DFT results

crystal	system	theory	remark	result
Nb(110) with its terrace covered by 0.8 Br per nm²	etch step *NbBr4 + *Br → NbBr5(g) (the Nb is an adatom, and takes Br from the terrace), periodic surface cell, 1.23 nm² in area	RPBE//r2SCAN+rVV10	not checked against measurements; its electronic state is in doubt	reaction energy (to the adsorbed product in its lowest form found) 0.65 eV; desorption energy of the gaseous product (from its lowest adsorbed form found) 4.54 eV
clean Si(001)-(2×1)	reaction Si3H8(g) → SiH(SiH3)2* + H* (dissociative adsorption) at neighbouring atoms of two dimers in one row (bare Si and bare Si), slab model with a 2.36 nm² lateral cell	HSE06-D3(BJ)//r2SCAN+rVV10	not checked against measurements; a state with two lone dangling bonds may have a lower, spin-polarized form	reaction energy (from the separated reactants to the product) -2.71 eV
pristine Ru(0001)	reaction [C4H9S]* + MoCl5 → Cl* + [C4H9S]MoCl4 at a full inhibitor layer of butanethiol (bound by BuSH → C4H9S* + ½ H2; 5.7 per nm²), 1.57 nm² of surface per supercell	r2SCAN+rVV10	not checked against measurements; the separated products may be too high	reaction energy (from the separated reactants to the separated products) 0.60 eV
pristine Mo(110)	reaction MoOF4 → MoOF3* + F* at a full inhibitor layer of acetylacetone (enol) (bound by Hacac → C5H7O2* + ½ H2; 3.3 per nm²), 1.54 nm² of surface per supercell	rev-vdW-DF2//r2SCAN+rVV10	not checked against measurements; other bonds change too	reaction energy (from the separated reactants to the adsorbed products) -0.49 eV
non-crystalline Si3N4 with 4.3 surface NH2 and 4.3 surface NH per square nanometer	reaction N-H* + Ru(EtCp)2 → N-Ru(EtCp)* + EtCpH (Ru(EtCp)2 = bis(ethylcyclopentadienyl)ruthenium) at a full inhibitor layer of butyltrihydroxysilane (bound by Si(nBu)(OH)3 + NH2* → SiC4H11O3* + NH3; 3.4 per nm²), less one molecule per cell,, 1.16 nm² of surface per supercell	HSE06-D3(BJ)//r2SCAN+rVV10	not checked against measurements; its edge-sharing tetrahedra may be unusually reactive; one patch of a glass that a learned potential made; the reference layer relaxed to a lower form; the separated products may be too high; the slab has a lower form	reaction energy (from the separated reactants to the separated products) 2.35 eV
CH3CHNHCH3* ⟶ CH3CNHCH3* + H* at the Ni-terminated (100) facet of δ-phase Ni2Si (lattice constants b < a < c)	-	r2SCAN+rVV10//rev-vdW-DF2	not checked against measurements	reaction energy (each species adsorbed separately) 0.33 eV
dissociation of adsorbed BBB into B2* and B* on Si-terminated CoSi2(111)	-	r2SCAN+rVV10//rev-vdW-DF2	not checked against measurements; a pose that displaces a surface atom is lower	reaction energy (each species adsorbed separately) -0.51 eV
amorphous SiO2 with 4.1 OH/nm²	reaction O-H* + HfI4 → O-HfI3* + HI at a full inhibitor layer of butylphosphonic acid (bound by BuPO3H2 + OH* → PC4H10O3* + H2O; 3.4 per nm²), 1.45 nm² of surface per supercell	optB88-vdW//r2SCAN+rVV10	not checked against measurements; one patch of a glass that a learned potential made; the separated products may be too high; the slab has a lower form	reaction energy (from the separated reactants to the separated products) 0.25 eV